First-principles data

Calculations on La₄Si₄I₃ (#12) (r2SCAN-optimized geometry with lattice parameters b < c < a) with LAK + Boltzmann transport with a constant mean free path (remark: not checked against measurements; without dispersion, so weakly bound layers or chains may lie too far apart) yield a transverse orbital magnetoresistance Δρ/ρ (averaged over three axes, with field times mean free path at 100 T nm) of 4.2 %, a transverse orbital magnetoresistance Δρ/ρ (averaged over three axes, with field times mean free path at 1000 T nm) of 110 %, a longitudinal orbital magnetoresistance Δρ/ρ (averaged over three axes, with field times mean free path at 100 T nm) of 2.8 % and a longitudinal orbital magnetoresistance Δρ/ρ (averaged over three axes, with field times mean free path at 1000 T nm) of 39 %.
Calculations on YCoIn₅ (#123) (r2SCAN lattice parameters and atomic positions) with HSE06 + Boltzmann transport with a constant mean free path (remark: not checked against measurements) yield a transverse orbital magnetoresistance Δρ/ρ (averaged over three axes, with field times mean free path at 100 T nm) of 1.7 %, a transverse orbital magnetoresistance Δρ/ρ (averaged over three axes, with field times mean free path at 1000 T nm) of 43 %, a longitudinal orbital magnetoresistance Δρ/ρ (averaged over three axes, with field times mean free path at 100 T nm) of 0.44 % and a longitudinal orbital magnetoresistance Δρ/ρ (averaged over three axes, with field times mean free path at 1000 T nm) of 9.6 %.
With PBEsol + Boltzmann transport with a constant mean free path, we obtain for ScAuGe (#186) (r2SCAN lattice parameters and atomic positions) (remark: not checked against measurements) a transverse orbital magnetoresistance Δρ/ρ (averaged over three axes, with field times mean free path at 100 T nm) of 1.3 %, a transverse orbital magnetoresistance Δρ/ρ (averaged over three axes, with field times mean free path at 1000 T nm) of 59 %, a longitudinal orbital magnetoresistance Δρ/ρ (averaged over three axes, with field times mean free path at 100 T nm) of 0.28 % and a longitudinal orbital magnetoresistance Δρ/ρ (averaged over three axes, with field times mean free path at 1000 T nm) of 8.0 %.
Calculations on orthorhombic TiNiSi (#62) (r2SCAN-relaxed structure, b < a < c) with r2SCAN + Boltzmann transport with a constant mean free path (remark: not checked against measurements) yield a transverse orbital magnetoresistance Δρ/ρ (averaged over three axes, with field times mean free path at 100 T nm) of 3.5 %, a transverse orbital magnetoresistance Δρ/ρ (averaged over three axes, with field times mean free path at 1000 T nm) of 110 %, a longitudinal orbital magnetoresistance Δρ/ρ (averaged over three axes, with field times mean free path at 100 T nm) of 1.2 % and a longitudinal orbital magnetoresistance Δρ/ρ (averaged over three axes, with field times mean free path at 1000 T nm) of 17 %.
With PBEsol + Boltzmann transport with a constant mean free path, we obtain for BaAg (#62) (r2SCAN-optimized geometry with lattice parameters b < c < a) (remark: not checked against measurements) a transverse orbital magnetoresistance Δρ/ρ (averaged over three axes, with field times mean free path at 100 T nm) of 2.6 %, a transverse orbital magnetoresistance Δρ/ρ (averaged over three axes, with field times mean free path at 1000 T nm) of 79 %, a longitudinal orbital magnetoresistance Δρ/ρ (averaged over three axes, with field times mean free path at 100 T nm) of 1.5 % and a longitudinal orbital magnetoresistance Δρ/ρ (averaged over three axes, with field times mean free path at 1000 T nm) of 31 %.
With LAK + Boltzmann transport with a constant mean free path, we obtain for CaPtIn₂ (#63) (crystal structure from r2SCAN, cell edges a, c, b in order of increasing length) (remark: not checked against measurements) a transverse orbital magnetoresistance Δρ/ρ (averaged over three axes, with field times mean free path at 100 T nm) of 2.2 %, a transverse orbital magnetoresistance Δρ/ρ (averaged over three axes, with field times mean free path at 1000 T nm) of 49 %, a longitudinal orbital magnetoresistance Δρ/ρ (averaged over three axes, with field times mean free path at 100 T nm) of 0.93 % and a longitudinal orbital magnetoresistance Δρ/ρ (averaged over three axes, with field times mean free path at 1000 T nm) of 21 %.
With HSE06 + Boltzmann transport with a constant mean free path, we obtain for L21 ScPt₂In (r2SCAN lattice parameters and atomic positions) (remark: not checked against measurements; the lattice has imaginary phonons at 295 K in one or more functionals) a transverse orbital magnetoresistance Δρ/ρ (averaged over three axes, with field times mean free path at 100 T nm) of 0.91 %, a transverse orbital magnetoresistance Δρ/ρ (averaged over three axes, with field times mean free path at 1000 T nm) of 28 %, a longitudinal orbital magnetoresistance Δρ/ρ (averaged over three axes, with field times mean free path at 100 T nm) of 0.31 % and a longitudinal orbital magnetoresistance Δρ/ρ (averaged over three axes, with field times mean free path at 1000 T nm) of 8.5 %.
Calculations on BaSn₃ (#194) (r2SCAN lattice parameters and atomic positions) with PBEsol + Boltzmann transport with a constant mean free path (remark: not checked against measurements) yield a transverse orbital magnetoresistance Δρ/ρ (averaged over three axes, with field times mean free path at 100 T nm) of 3.4 %, a transverse orbital magnetoresistance Δρ/ρ (averaged over three axes, with field times mean free path at 1000 T nm) of 66 %, a longitudinal orbital magnetoresistance Δρ/ρ (averaged over three axes, with field times mean free path at 100 T nm) of 1.8 % and a longitudinal orbital magnetoresistance Δρ/ρ (averaged over three axes, with field times mean free path at 1000 T nm) of 26 %.
Calculations on T2-V₅SiB₂ (r2SCAN lattice parameters and atomic positions) with r2SCAN + Boltzmann transport with a constant mean free path (remark: not checked against measurements) yield a transverse orbital magnetoresistance Δρ/ρ (averaged over three axes, with field times mean free path at 100 T nm) of 2.0 %, a transverse orbital magnetoresistance Δρ/ρ (averaged over three axes, with field times mean free path at 1000 T nm) of 52 %, a longitudinal orbital magnetoresistance Δρ/ρ (averaged over three axes, with field times mean free path at 100 T nm) of 0.64 % and a longitudinal orbital magnetoresistance Δρ/ρ (averaged over three axes, with field times mean free path at 1000 T nm) of 10 %.
With PBEsol + Boltzmann transport with a constant mean free path, we obtain for CaPb (#123) (r2SCAN lattice parameters and atomic positions) (remark: not checked against measurements; the lattice has imaginary phonons at 295 K in one or more functionals) a transverse orbital magnetoresistance Δρ/ρ (averaged over three axes, with field times mean free path at 100 T nm) of 1.3 %, a transverse orbital magnetoresistance Δρ/ρ (averaged over three axes, with field times mean free path at 1000 T nm) of 30 %, a longitudinal orbital magnetoresistance Δρ/ρ (averaged over three axes, with field times mean free path at 100 T nm) of 0.39 % and a longitudinal orbital magnetoresistance Δρ/ρ (averaged over three axes, with field times mean free path at 1000 T nm) of 10 %.
With HSE06 + Boltzmann transport with a constant mean free path, we obtain for YPd₂Ge (#62) (DFT structure at the r2SCAN level, a axis longest and c shortest) (remark: not checked against measurements) a transverse orbital magnetoresistance Δρ/ρ (averaged over three axes, with field times mean free path at 100 T nm) of 2.4 %, a transverse orbital magnetoresistance Δρ/ρ (averaged over three axes, with field times mean free path at 1000 T nm) of 71 %, a longitudinal orbital magnetoresistance Δρ/ρ (averaged over three axes, with field times mean free path at 100 T nm) of 0.84 % and a longitudinal orbital magnetoresistance Δρ/ρ (averaged over three axes, with field times mean free path at 1000 T nm) of 14 %.
With r2SCAN + Boltzmann transport with a constant mean free path, we obtain for ReSi (P213) (r2SCAN structure) (remark: not checked against measurements) a transverse orbital magnetoresistance Δρ/ρ (averaged over three axes, with field times mean free path at 100 T nm) of 0.52 %, a transverse orbital magnetoresistance Δρ/ρ (averaged over three axes, with field times mean free path at 1000 T nm) of 25 %, a longitudinal orbital magnetoresistance Δρ/ρ (averaged over three axes, with field times mean free path at 100 T nm) of 0.16 % and a longitudinal orbital magnetoresistance Δρ/ρ (averaged over three axes, with field times mean free path at 1000 T nm) of 7.8 %.
Calculations on Mg₄Rh₇P₆ (#229) (r2SCAN lattice parameters and atomic positions) with PBEsol + Boltzmann transport with a constant mean free path (remark: not checked against measurements) yield a transverse orbital magnetoresistance Δρ/ρ (averaged over three axes, with field times mean free path at 100 T nm) of 1.6 %, a transverse orbital magnetoresistance Δρ/ρ (averaged over three axes, with field times mean free path at 1000 T nm) of 31 %, a longitudinal orbital magnetoresistance Δρ/ρ (averaged over three axes, with field times mean free path at 100 T nm) of 0.69 % and a longitudinal orbital magnetoresistance Δρ/ρ (averaged over three axes, with field times mean free path at 1000 T nm) of 14 %.
Calculations on La₃Ta₂N₆ (#139) (r2SCAN lattice parameters and atomic positions) with LAK + Boltzmann transport with a constant mean free path (remark: not checked against measurements) yield a transverse orbital magnetoresistance Δρ/ρ (averaged over three axes, with field times mean free path at 100 T nm) of 1.1 %, a transverse orbital magnetoresistance Δρ/ρ (averaged over three axes, with field times mean free path at 1000 T nm) of 50 %, a longitudinal orbital magnetoresistance Δρ/ρ (averaged over three axes, with field times mean free path at 100 T nm) of 0.30 % and a longitudinal orbital magnetoresistance Δρ/ρ (averaged over three axes, with field times mean free path at 1000 T nm) of 4.6 %.
Calculations on BaZn₂ (#15) (DFT structure at the r2SCAN level, a axis longest and c shortest) with PBEsol + Boltzmann transport with a constant mean free path (remark: not checked against measurements; in the main functional it relaxed into a higher symmetry) yield a transverse orbital magnetoresistance Δρ/ρ (averaged over three axes, with field times mean free path at 100 T nm) of 3.8 %, a transverse orbital magnetoresistance Δρ/ρ (averaged over three axes, with field times mean free path at 1000 T nm) of 84 %, a longitudinal orbital magnetoresistance Δρ/ρ (averaged over three axes, with field times mean free path at 100 T nm) of 1.9 % and a longitudinal orbital magnetoresistance Δρ/ρ (averaged over three axes, with field times mean free path at 1000 T nm) of 28 %.
With r2SCAN + Boltzmann transport with a constant mean free path, we obtain for Y₄C₅ (#55) (r²SCAN geometry, c < a < b setting) (remark: not checked against measurements) a transverse orbital magnetoresistance Δρ/ρ (averaged over three axes, with field times mean free path at 100 T nm) of 1.1 %, a transverse orbital magnetoresistance Δρ/ρ (averaged over three axes, with field times mean free path at 1000 T nm) of 28 %, a longitudinal orbital magnetoresistance Δρ/ρ (averaged over three axes, with field times mean free path at 100 T nm) of 0.58 % and a longitudinal orbital magnetoresistance Δρ/ρ (averaged over three axes, with field times mean free path at 1000 T nm) of 14 %.
With r2SCAN + Boltzmann transport with a constant mean free path, we obtain for Pd₂B (#58) (r²SCAN geometry, c < a < b setting) (remark: not checked against measurements) a transverse orbital magnetoresistance Δρ/ρ (averaged over three axes, with field times mean free path at 100 T nm) of 0.42 %, a transverse orbital magnetoresistance Δρ/ρ (averaged over three axes, with field times mean free path at 1000 T nm) of 15 %, a longitudinal orbital magnetoresistance Δρ/ρ (averaged over three axes, with field times mean free path at 100 T nm) of 0.15 % and a longitudinal orbital magnetoresistance Δρ/ρ (averaged over three axes, with field times mean free path at 1000 T nm) of 6.6 %.
With PBEsol + Boltzmann transport with a constant mean free path, we obtain for ScGe (#63) (r²SCAN geometry, c < a < b setting) (remark: not checked against measurements) a transverse orbital magnetoresistance Δρ/ρ (averaged over three axes, with field times mean free path at 100 T nm) of 0.54 %, a transverse orbital magnetoresistance Δρ/ρ (averaged over three axes, with field times mean free path at 1000 T nm) of 26 %, a longitudinal orbital magnetoresistance Δρ/ρ (averaged over three axes, with field times mean free path at 100 T nm) of 0.30 % and a longitudinal orbital magnetoresistance Δρ/ρ (averaged over three axes, with field times mean free path at 1000 T nm) of 14 %.
Calculations on BiRe2O6 (C2/c) (r2SCAN structure, axes b < c < a) with PBEsol + Boltzmann transport with a constant mean free path (remark: not checked against measurements) yield a transverse orbital magnetoresistance Δρ/ρ (averaged over three axes, with field times mean free path at 100 T nm) of 1.6 %, a transverse orbital magnetoresistance Δρ/ρ (averaged over three axes, with field times mean free path at 1000 T nm) of 49 %, a longitudinal orbital magnetoresistance Δρ/ρ (averaged over three axes, with field times mean free path at 100 T nm) of 0.75 % and a longitudinal orbital magnetoresistance Δρ/ρ (averaged over three axes, with field times mean free path at 1000 T nm) of 17 %.
Calculations on HfRh₃B (#221) (r2SCAN lattice parameters and atomic positions) with PBEsol + Boltzmann transport with a constant mean free path (remark: not checked against measurements; its Fermi surface is small, so slight doping could change this greatly; it has a gap, or nearly one, in some functional, so may be no metal) yield a transverse orbital magnetoresistance Δρ/ρ (averaged over three axes, with field times mean free path at 100 T nm) of 3.6 %, a transverse orbital magnetoresistance Δρ/ρ (averaged over three axes, with field times mean free path at 1000 T nm) of 240 %, a longitudinal orbital magnetoresistance Δρ/ρ (averaged over three axes, with field times mean free path at 100 T nm) of 0.14 % and a longitudinal orbital magnetoresistance Δρ/ρ (averaged over three axes, with field times mean free path at 1000 T nm) of 1.7 %.
Calculations on Ta₅B₆ (#65) (crystal structure from r2SCAN, cell edges a, c, b in order of increasing length) with r2SCAN with spin–orbit coupling + Boltzmann transport with a constant mean free path (remark: not checked against measurements) yield a transverse orbital magnetoresistance Δρ/ρ (averaged over three axes, with field times mean free path at 100 T nm) of 1.7 %, a transverse orbital magnetoresistance Δρ/ρ (averaged over three axes, with field times mean free path at 1000 T nm) of 50 %, a longitudinal orbital magnetoresistance Δρ/ρ (averaged over three axes, with field times mean free path at 100 T nm) of 0.57 % and a longitudinal orbital magnetoresistance Δρ/ρ (averaged over three axes, with field times mean free path at 1000 T nm) of 13 %.
Calculations on Sc₃As₂ (#62) (r2SCAN-relaxed structure, b < a < c) with LAK + Boltzmann transport with a constant mean free path (remark: not checked against measurements) yield a transverse orbital magnetoresistance Δρ/ρ (averaged over three axes, with field times mean free path at 100 T nm) of 1.2 %, a transverse orbital magnetoresistance Δρ/ρ (averaged over three axes, with field times mean free path at 1000 T nm) of 46 %, a longitudinal orbital magnetoresistance Δρ/ρ (averaged over three axes, with field times mean free path at 100 T nm) of 0.45 % and a longitudinal orbital magnetoresistance Δρ/ρ (averaged over three axes, with field times mean free path at 1000 T nm) of 15 %.
Calculations on Mg₂Ga₅ (#139) (r2SCAN lattice parameters and atomic positions) with r2SCAN + Boltzmann transport with a constant mean free path (remark: not checked against measurements) yield a transverse orbital magnetoresistance Δρ/ρ (averaged over three axes, with field times mean free path at 100 T nm) of 3.4 %, a transverse orbital magnetoresistance Δρ/ρ (averaged over three axes, with field times mean free path at 1000 T nm) of 68 %, a longitudinal orbital magnetoresistance Δρ/ρ (averaged over three axes, with field times mean free path at 100 T nm) of 1.5 % and a longitudinal orbital magnetoresistance Δρ/ρ (averaged over three axes, with field times mean free path at 1000 T nm) of 23 %.
With LAK + Boltzmann transport with a constant mean free path, we obtain for Zr3Cu2Zn (Fd-3m) (r2SCAN structure) (remark: not checked against measurements) a transverse orbital magnetoresistance Δρ/ρ (averaged over three axes, with field times mean free path at 100 T nm) of 6.1 %, a transverse orbital magnetoresistance Δρ/ρ (averaged over three axes, with field times mean free path at 1000 T nm) of 120 %, a longitudinal orbital magnetoresistance Δρ/ρ (averaged over three axes, with field times mean free path at 100 T nm) of 2.8 % and a longitudinal orbital magnetoresistance Δρ/ρ (averaged over three axes, with field times mean free path at 1000 T nm) of 25 %.